DFT results

ωB97X-D3(BJ) run on gaseous NiF3⁺, quintet, cation of: nickel trifluoride (remark: a ground state's spin is unsure) finished: shortest Ni–F bond length (central atom to ligand) = 1.643 Å, longest Ni–F distance from the central atom to a ligand = 2.233 Å, minimum bond angle θ(F–Ni–F) = 95 °, largest F–Ni–F bond angle = 169 °